First-principles data

| compound | symmetry | system | measured | functional | remark | result |
|---|---|---|---|---|---|---|
| Ga2SeS | - | sheet, +1% biaxial strain in its plane | - | PBE | - | computed electronic band gap 1.82 eV |
| Ge2SbAlS5 | - | two-dimensional crystal | - | RPBE | doubtful | conduction band minimum below the vacuum level 4.01 eV |
| monoclinic InGaO3 | C2/m | biaxial ε_∥ = +3%, (010) plane | - | PBEsol | doubtful | hole effective mass m_h* harmonically averaged over directions 4.787 m_0 |
| simple cubic antimony | - | initial space group: Pm-3m | - | LDA | - | mean density of states in a window of roughly ±0.4 eV centred on E_F 0.491 states/eV per atom |
| copper | Fm-3m | - | C12 = 121.4 GPa (A1, single crystal, 298 K, adiabatic), Poisson's ratio = 0.35 (fcc), longitudinal speed of sound = 4560 m/s | PBEsol | doubtful | C12 145.0 GPa; Poisson's ratio (Voigt–Reuss–Hill average) 0.341; polycrystalline longitudinal elastic wave velocity v_l 5.114 km/s |
| BaCaTi2O6 | Amm2 | on the lattice of BaSrTi2O6 | - | PBE+U | - | electron band mass 0.82 m_0 |
| CoPt3Ge4 | Pm | biaxial ε_∥ = -1.6%, (010) plane | - | PBE | - | mean density of states in a window of roughly ±0.2 eV centred on E_F 0.358 states/eV per atom; strain energy 4.946 meV/atom; average in-plane normal stress (+ tensile, − compressive) -3.081 GPa |
| Cu2MgHfSe4 | P-3m1 | - | - | r²SCAN | - | mean density of states in a window of roughly ±0.2 eV centred on E_F 0.431 states/eV per atom |
| erbium niobate | I-4m2 | - | - | r²SCAN | doubtful: the average over energy may be far from the value at the Fermi level itself, and can even change the other way | mean density of states in a window of roughly ±0.2 eV centred on E_F 0.922 states/eV per atom |
| ordered Sn0.25Si0.75 | C2 | - | - | MACE-MPA-0 (machine-learned potential) | - | cell volume per atom 21.5 Å³ per atom |
| CsYZn8 | C2/m | - | - | r²SCAN | - | mean density of states in a window of roughly ±0.2 eV centred on E_F 0.373 states/eV per atom |
| CoAgAl2 | P4/mmm | biaxial ε_∥ = -1%, (001) plane | - | PBEsol | - | cell volume per atom 13.6 Å³ per atom |
| cubic lithium bismuthide | Fm-3m | - | - | PBEsol | without LO-TO splitting | highest-frequency Γ mode without LO–TO splitting 323 1/cm |
| HfSnO4 | P21212 | - | - | PBEsol | - | ΔH_f -2.69 eV/atom |
| Ga3N2P | P3m1 | - | - | PBEsol | - | ΔH_f -0.32 eV/atom |
| In5N2Sb3 | I-4m2 | +1.6% biaxial strain in the (001) plane | - | PBE | - | cell volume per atom 27.1 Å³ per atom |